Simulation summary

crystal, space group, method, remark, K/G, longitudinal sound velocity vL [km s⁻¹], transverse acoustic velocity [km s⁻¹], mean acoustic wave velocity [km s⁻¹], characteristic Debye temperature Θ [K], lower limit of lattice thermal conductivity [W/m-K]
Ca3 Hf1 Pd4, P4/mmm, r2SCAN meta-GGA, "metallic, and in good metals electrons carry most of the heat", 2.52, 3.97, 2.02, 2.26, 245, 0.59
Au5 Cu2 Zn1, I4/mmm, r2SCAN meta-GGA, "metallic, and in good metals electrons carry most of the heat", 6.27, 3.43, 1.24, 1.41, 168, 0.52
SrPt4P6, C2/c, r2SCAN meta-GGA, -, 1.96, 5.32, 2.93, 3.27, 376, 0.93
Ca3 Cu8, Im-3m, r2SCAN meta-GGA, "metallic, and in good metals electrons carry most of the heat", 2.21, 4.52, 2.40, 2.69, 313, 0.79
Er1 Ir1 Sn1, P-62m, r2SCAN meta-GGA, "metallic, and in good metals electrons carry most of the heat", 2.83, 3.92, 1.92, 2.16, 234, 0.57
C8H8DyNO9, P-1, r2SCAN+rVV10, -, 3.00, 4.35, 2.09, 2.35, 324, 1.0
Co1 Fe1 O12 Ta4, Cmmm, r2SCAN+U, -, 2.30, 6.30, 3.31, 3.70, 487, 1.4
Se2 Te1 Zr2, Immm, r2SCAN+rVV10, "metallic, and in good metals electrons carry most of the heat", 1.57, 4.42, 2.60, 2.88, 294, 0.63
NiPtF6, R-3, r2SCAN+U, -, 1.55, 3.78, 2.22, 2.46, 321, 0.87
BaAu2Zn2, P4/nmm, r2SCAN meta-GGA, "metallic, and in good metals electrons carry most of the heat", 4.16, 2.98, 1.27, 1.44, 151, 0.38
Y2RhPt3In2, P3m1, r2SCAN meta-GGA, "metallic, and in good metals electrons carry most of the heat", 3.12, 4.08, 1.93, 2.17, 239, 0.60
Ir1 Mo1 Ni1 V1, Pmmm, r2SCAN meta-GGA, "metallic, and in good metals electrons carry most of the heat", 2.13, 6.01, 3.23, 3.61, 454, 1.2
LaRhPd, Imma, r2SCAN meta-GGA, "metallic, and in good metals electrons carry most of the heat", 3.75, 4.20, 1.86, 2.10, 234, 0.62
Ba20 O39 Ta8, C2, r2SCAN meta-GGA, "metallic, and in good metals electrons carry most of the heat", 2.21, 4.67, 2.48, 2.77, 321, 0.81
Mn3 Nb2 V1, P63/mmc, r2SCAN meta-GGA, "metallic, and in good metals electrons carry most of the heat", 1.64, 5.63, 3.26, 3.62, 442, 1.1
In2 Ni1 Sc2 Sn4, Cmmm, r2SCAN meta-GGA, "metallic, and in good metals electrons carry most of the heat", 1.84, 4.22, 2.37, 2.64, 279, 0.63
Al3 La2 Rh1, R-3m, r2SCAN meta-GGA, "metallic, and in good metals electrons carry most of the heat", 1.91, 4.87, 2.70, 3.01, 326, 0.75
Au1 Ga2 Pd9, P4/mmm, r2SCAN meta-GGA, "metallic, and in good metals electrons carry most of the heat", 4.46, 4.38, 1.82, 2.06, 249, 0.74
Ba1 Bi2 Ga2 O7, C2, r2SCAN meta-GGA, -, 1.77, 3.33, 1.89, 2.10, 239, 0.58
Sr3NbN3, P63/m, r2SCAN meta-GGA, -, 3.06, 4.44, 2.12, 2.38, 257, 0.63
Al4 Au3 Sr2 Zn1, P-4m2, r2SCAN meta-GGA, "metallic, and in good metals electrons carry most of the heat", 2.60, 3.99, 2.01, 2.26, 244, 0.59
Mn1 Pt5 Sc4, P4/mmm, r2SCAN meta-GGA, "metallic, and in good metals electrons carry most of the heat", 3.43, 4.28, 1.96, 2.21, 255, 0.69
Co1 F6 Ir1, R-3, r2SCAN+U, -, 1.48, 3.44, 2.05, 2.27, 292, 0.78
Sr6MgAg, I4/mmm, r2SCAN meta-GGA, "metallic, and in good metals electrons carry most of the heat", 1.67, 3.04, 1.76, 1.95, 164, 0.29
Ac1 Br1 H1 I1, R3m, r2SCAN+rVV10, -, 1.62, 2.61, 1.52, 1.68, 161, 0.32
Ag1 Au1 Bi2 Sr2, P-6m2, r2SCAN+rVV10, "metallic, and in good metals electrons carry most of the heat", 1.76, 3.08, 1.75, 1.95, 188, 0.38
Co2 Nb1 Ru1, P4/mmm, r2SCAN meta-GGA, "metallic, and in good metals electrons carry most of the heat", 1.81, 6.09, 3.43, 3.82, 481, 1.3
La2 O6 Rh1 Sr1, P21/c, r2SCAN meta-GGA, -, 3.02, 5.54, 2.66, 2.99, 365, 1.0
O4 Sn1 Sr2, P42/ncm, r2SCAN meta-GGA, -, 2.16, 5.90, 3.16, 3.52, 427, 1.1
Co3 Ir1 La2 Si4, P-4m2, r2SCAN meta-GGA, "metallic, and in good metals electrons carry most of the heat", 1.46, 5.61, 3.36, 3.72, 434, 1.1
Ca6 Mg1 Zn1, I4/mmm, r2SCAN meta-GGA, "metallic, and in good metals electrons carry most of the heat", 1.56, 4.58, 2.69, 2.98, 271, 0.51
Ge2 In3 Ir1 Mg3, P-62m, r2SCAN meta-GGA, "metallic, and in good metals electrons carry most of the heat", 2.95, 3.91, 1.89, 2.13, 232, 0.57